Calculated properties

Calculations on an SnS-type monolayer of SnSe (at +4% strain along the armchair axis with the other axis held, uniform polarization reversal at fixed lattice, s is the path length over all atoms) with r2SCAN+rVV10 (remark: not checked against measurements) yield an energy at reaction coordinate s = 0.15 Å with respect to the initial structure of 24.4 meV per 4-atom cell, an energy at reaction coordinate s = 0.33 Å with respect to the initial structure of 99.3 meV per 4-atom cell, an energy at reaction coordinate s = 0.51 Å with respect to the initial structure of 132.4 meV per 4-atom cell, an energy at reaction coordinate s = 0.73 Å with respect to the initial structure of 105.5 meV per 4-atom cell and an energy at reaction coordinate s = 0.89 Å with respect to the initial structure of 95.6 meV per 4-atom cell.